Task: estimate the ωB97M-V//r2SCAN+rVV10 result for SiMe4 adsorbed on bare monoclinic ZrO2(-111) (not dissociated, surface concentration 0.75E14 cm-2) (remark: not checked against measurements).
Answer: binding energy to the surface (negative if bound) -0.73 eV

Q: What does r2SCAN+rVV10//rev-vdW-DF2 give for the reaction RuCp2* + H* → Ru(Cp)* + CpH* on Ru(0001) (remark: this method puts whole depositions too far uphill)?
A: The reaction energy with each species adsorbed separately is -1.69 eV.

Q: What does LDA give for wurtzite-type ZnO with beryllium substituted on 8.33% of the cation sites ((0001)-oriented film at 0% biaxial strain, single Zn44Be4O48 special quasirandom structure, monodomain) (remark: not checked against measurements)?
A: The piezoelectric modulus e33 is 1.27 C/m2, the piezoelectric modulus e31 is -0.67 C/m2, the piezoelectric modulus e15 is -0.52 C/m2 and the effective thin-film piezoelectric coefficient e31,f is -1.30 C/m2.

Task: estimate the TASK on r2SCAN geometries result for hexagonal SiC (4H, P6₃mc) containing 7.6×10²⁰ Al atoms/cm³ in place of 1.56% of the Si atoms (neutral dopants periodically arranged on hexagonal sites (4 C neighbors, symmetry 3m), undoped lattice constants from r2SCAN, SOC omitted) (remark: the same calculation in HSE06 missed its lab check; another form is close in energy, and other methods may prefer it).
Answer: optical effective mass of the undoped host at the same hole concentration in the rigid-band approximation 1.05 m0 and unscreened plasma energy E_p for an equal density of holes in the frozen band structure of the undoped crystal 0.999 eV

Q: What does PBEsol on HSE06 geometries give for the H(i)–H(i) complex in beta-silicon nitride (No. 176) (charge -1, spin 1/2, about Cs symmetry, nucleus: Si with 4 N at 1.71 to 1.73 Å, 3.13 Å from the atom with the most spin, mean of 2 alike) (remark: this charge is never the stable one; the isotropic part lacks core polarization)?
A: The Si-29 contact hyperfine constant is -104 MHz and the anisotropic ²⁹Si hyperfine constant b (A∥ = a + 2b) is -3.69 MHz.

Task: estimate the RPBE on r2SCAN+rVV10 geometries result for Sr adatom (single atom) on defect-free freestanding graphene (remark: not checked against measurements; assumes that the spin changes freely).
Answer: through-sheet diffusion barrier from where the atom lands 12.07 eV

Task: estimate the r2SCAN with semicore states result for an O atom (bonded to 1 In, 1 Ga and 1 Zn at 1.82 to 2.10 Å) in InGaZnO4 with an amorphous structure (quenched sample no. 6, free of defects) (remark: such values missed their lab check; a learned potential made the glass).
Answer: NQCC C_Q for ¹⁷O -3.20 MHz

Q: What does r2SCAN+rVV10 give for AsH3 adsorbed on amorphous Al2O3 with 7.2 OH per nm² (1.11 nm² cell) (remark: not checked against measurements; one patch of a glass that a learned potential made; the slab has a lower form)?
A: The adsorption energy of the intact molecule, negative when bound is -0.40 eV.

Task: estimate the r2SCAN+rVV10 result for P42/nmc-phase Hf0.5Zr0.5O2 whose cation sites are 3.12% Ba and whose O sites are 1.56% vacant, the vacancies compensating the dopant (in-plane lattice fixed to the polar phase's (111) plane at +2% biaxial strain, most stable orientation of this phase, one Zr16Hf15BaO63 special quasirandom structure) (remark: the tetragonal cell is distorted, and is tetragonal only on average).
Answer: volume per cation site 34.39 Å^3 and half the trace of the in-plane stress tensor (tensile positive) 3.8 GPa

Task: estimate the DD-r2SCAN result for F(C) in 4H-silicon carbide (k-type C site, M = 1 μB (q = 0), M = 0 μB (q = -1), metastable structure at q = -1) (remark: such barriers missed their lab check, and real ones can be far lower).
Answer: classical electron capture barrier at charge 0 from the configuration coordinate diagram 0.03 eV and E_b (Marcus), electron capture, q = 0 0.04 eV

Q: What does ωB97M-V//r2SCAN+rVV10 give for the reaction Y* + 3 HCl(g) + PMe3(g) → Y vacancy holding 3 H + YCl3(PMe3)(g) at a top Y atom (originally bonded to 5 O) on clean (111) surface of bixbyite Y2O3 (periodic surface cell, 1.94 nm² in area) (remark: not checked against measurements)?
A: The overall energy of reaction per atom etched is -1.50 eV.

Q: What does r²SCAN give for O at the coincidence interface of Mo(110) with Si-terminated 3C-SiC(111) (most stable site, one solute atom per 0.84 nm², matched at 6:5 surface cells, rotated by 19.5°, SiC strained by 2.3% and 0.2%) (remark: an idealized interface, with no sites tried inside the SiC)?
A: The nearest Si neighbor distance of the O solute is 1.65 angstrom, the nearest Mo neighbor distance of the O solute is 2.12 angstrom, the Bader charge of the O solute is -1.50 e and the Voronoi polyhedral volume of the O solute atom is 12.3 Å^3.

Q: What does r2SCAN+rVV10 give for EtSH adsorbed on bare Cu(100) (coverage 0.99 per nm², intact)?
A: The deformation energy of the substrate is 0.09 eV, the E_def(adsorbate) is 0.02 eV, the interaction energy of the strained adsorbate and surface in the distortion/interaction analysis is -1.19 eV and the nonlocal correlation contribution to the adsorption energy (dispersion) is -0.34 eV.

Q: What does HSE06+rVV10 on r2SCAN+rVV10 geometries give for free-standing monolayer h-BN with a four-atom hole (one B and its three neighbours) (68-atom periodic supercell)?
A: The E_HOMO vs. vacuum is -6.78 eV and the lowest unoccupied molecular orbital (LUMO) energy with respect to vacuum is -1.82 eV.

Q: What does RPBE give for substitutional Si on the Ir site at the Σ3 (112)[1-10] symmetric tilt grain boundary of CsCl-type IrAl (one impurity atom per 0.88 nm²) (remark: not checked against measurements)?
A: The segregation energy at the most stable site, relative to a substitutional site in bulk IrAl (negative = favorable segregation) is -0.99 eV.

Q: What does LDA on r2SCAN+rVV10 geometries give for a free-standing (11-20) film of 8 cation layers cut from hexagonal (P-3m1) La2O3 (indexed on a 3.9 × 3.9 × 6.1 Å cell, bare) (remark: not checked against measurements)?
A: The surface energy σ (mean of both faces) is 1.2 J/m2, the energy relative to the bulk hexagonal (P-3m1) phase is 393.6 meV per cation and the magnitude of the vacuum-level offset between the two faces is 0.01 eV.